crystal, symmetry, case, method, remark, result
TaAgInSn, Pmmm, -, DFT-PBEsol, without LO-TO splitting, maximum zone-center phonon frequency (no LO-TO splitting) 183 cm⁻¹
Co2CrTe4, P-42m, -, BEEF-vdW, not the ground state; doubtful, stiffness matrix element C13 7.97 GPa; stiffness matrix element C33 17.17 GPa; stiffness matrix element C44 4.41 GPa; maximum spin magnetic moment on a single atom 1.174 μ_B; Poisson's ratio from the Hill-averaged bulk and shear moduli 0.294
Mg3Hg3S4Te2, P3m1, -, DFT-HSE06, -, calculated band gap 0.53 eV
In3Ga2P2Sb3, C2, -, r2SCAN+D3(BJ), -, E_form -0.27 eV atom⁻¹
BaCaCu2Ga2, P-3m1, -, PET-OMAD-S (machine-learned potential), without LO-TO splitting, maximum zone-center phonon frequency (no LO-TO splitting) 234 cm⁻¹
InSb3Se4Te2, R3m, on the lattice of BiSb3Se4Te2, DFT-HSE06, -, calculated E_g (direct) 0.937 eV
Mg2ZnSe2Te, I-4m2, -, DFT-r2SCAN, -, lowest zone-center optical phonon frequency (negative if imaginary) 53.94 cm⁻¹
RbKNaP, P6_3mc, -, PET-OMAD-S (machine-learned potential), -, volume 31.5 A^3/atom
SrAgI2Br, C2, fixed BaAgI2Br cell, DFT-r2SCAN, -, lowest zone-center optical phonon frequency (negative if imaginary) 20.81 cm⁻¹; average electronic part of the relative permittivity 3.710; polarization-averaged long-wavelength refractive index 1.926
NaSrLaBr6, P3, -, DFT-PBEsol, -, "stiffness matrix element C33 48.42 GPa; stiffness matrix element C44 21.02 GPa; Poisson's ratio from the Hill-averaged bulk and shear moduli 0.302; speed of sound (longitudinal, polycrystalline) 3.368 km s⁻¹; transverse wave speed c_T in a polycrystalline solid 1.795 km s⁻¹; Debye temperature Θ_D from the average sound velocity 196.2 K"
Mo2C, P-31m, -, DFT-HSE06, -, lowest zone-center optical phonon frequency (negative if imaginary) 125.6 cm⁻¹
SrPdSb, P63/mmc, -, DFT-HSE06, without LO-TO splitting, maximum zone-center phonon frequency (no LO-TO splitting) 201 cm⁻¹